tetragonal BePt₅Si₂ [P4/nmm, No. 129], (1 1 5) facet by r2SCAN meta-GGA => γ_surf 1.52 J/m2
rhombohedral Sn₃Co₃FeThSb₉ [R3, No. 146] by r2SCAN+rVV10 => net spin moment 0.00 μB per atom
trigonal B₂₂P₃S₄ [P-3m1, No. 164] by r2SCAN meta-GGA => volume 10.5 A^3/atom
orthorhombic Hg₉Na₂Rb₃ [Immm, No. 71] by r2SCAN meta-GGA => incompressibility 17 GPa
orthorhombic VTiO₄ [Aem2, No. 39] by r2SCAN meta-GGA => frequency of the lowest Γ-point optical mode -64 1/cm
orthorhombic PdK₂S₂ [Immm, No. 71] by GGA-PBEsol => rigidity modulus 19 GPa, modulus of elasticity in tension 49 GPa
monoclinic SnGa₄O₈ [C2/m, No. 12] by HSE06 hybrid DFT => volume 11.6 A^3/atom
orthorhombic PbTlLiO₄ [Imma, No. 74] by r2SCAN meta-GGA => incompressibility 80 GPa
rhombohedral Mo₆ScBi₇O₃₀ [R-3, No. 148] by r2SCAN+U => rigidity modulus 32 GPa, modulus of elasticity in tension 78 GPa
hexagonal yttrium oxysulfide (Y₂O₂S) [P6₃/mmc, No. 194], wavelength: 266, thickness: 1000, diameter: 30, bias: 2, gap: HSE06, bands: semilocal by HSE06, with r2SCAN's spin-orbit correction => computed bandgap of the photodiode absorber 3.92 eV
cubic beryllium aluminate (BeAl₂O₄) [Fd-3m, No. 227] by r2SCAN meta-GGA => heat of formation -3.18 eV per atom; vs measured: BeAl2O4 (orthorhombic, Pnma): formation enthalpy = -2301.2 kJ/mol (298 K)
cubic SnCdCu₄ [F-43m, No. 216] by r2SCAN meta-GGA => degree of current spin polarization (negative when minority-spin dominated) 0.00 %, ħω_p (minimum over directions) 5.47 eV, maximum plasma frequency over all directions 5.47 eV, electron mean free path–resistivity product λρ_0 16.0 10⁻¹⁶ Ω m², minimum ρλ over the transport axes 16.0 10⁻¹⁶ Ω m², product of bulk resistivity and mean free path along the least favourable axis 16.0 10⁻¹⁶ Ω m²
trigonal Ti₂MgBi₂PbO₉ [P3c1, No. 158] by MPB, on r2SCAN with the gap of HSE06 => minimum waveguide pitch (two guides, λ = 450 nm) 506 nm
monoclinic Sc₃LaTe₆ [C2/m, No. 12], temperature: 900, bands: hse06, carriers: electrons, doping: 19 by r2SCAN's bands fitted to HSE06's (with spin-orbit coupling) => input bandgap (HSE06+SOC) 0.71 eV
orthorhombic ZnCo₇B₄ [Pmm2, No. 25], (0 0 1) facet by r2SCAN meta-GGA => γ_surf 1.58 J/m2
orthorhombic InS [Pnnm] by r2SCAN+rVV10 with independent particles and HSE06's gap, at 589 nm => Δn at 589 nm (for hν < direct E_g) 0.610, refractive index at 589 nm (for photon energies below the direct gap) 3.23
trigonal SnAu₃KSi₂Te₆ [P312, No. 149], (20-21) facet by r2SCAN+rVV10 => γ_surf 0.40 J/m2
rhombohedral Ti₂Zr₅N₆H₂ [R-3m, No. 166] by r2SCAN meta-GGA => volume 10.8 A^3/atom
rhombohedral FeBeSiO₄ [R-3, No. 148] by r2SCAN+U => incompressibility 127 GPa
Li2BeGe [F-43m], temperature: 300, mass of: Li, mass: 1.0 by Boltzmann equation in r2SCAN+rVV10, with Li's mass set to 1 => share of κ_lat due to interband phonon tunnelling at 300 K (r2SCAN, Boltzmann equation, mass substitution on one element) 1.52 %, four-phonon contribution to the total scattering rate of heat-carrying phonons at 300 K with one element's mass modified (BTE, r2SCAN) 9.8 %, mean free path above which phonons carry half of the heat at 300 K (Boltzmann transport equation, r²SCAN, altered mass for one element) 54.7 nm, r2SCAN phonon thermal conductivity in the a direction at 300 K from Boltzmann transport theory with one element's mass artificially altered 13.54 W/(m K), r2SCAN lattice thermal conductivity κ_lat in the b direction at 300 K from the Boltzmann transport equation with one element's mass altered 13.54 W/(m K), κ_ph ∥ c (300 K, phonon BTE, DFT-r2SCAN, modified mass for one element) 13.54 W/(m K)
tetragonal AlCuSi₂P₄ [I-4, No. 82] by HSE06 hybrid DFT => volume 18.5 A^3/atom
Cd2Se3S [Pm], (001) surface by r2SCAN+rVV10 => γ_surf 0.43 J/m2
monoclinic LaTl₂RbSeS₂ [P2₁/m, No. 11] by r2SCAN+rVV10 => crystallographic density D_x 5.56 g cm⁻³, decomposition energy ΔE_d (compound minus competing phases) 34 meV per atom, cohesive energy E_c 4.04 eV per atom
rhombohedral Cu₂SrSi [R-3m, No. 166] by linear response in r2SCAN => λ_ep 0.33